[DFT-r2SCAN] monoclinic CsAsCl4 [#4]: K0 = 9 GPa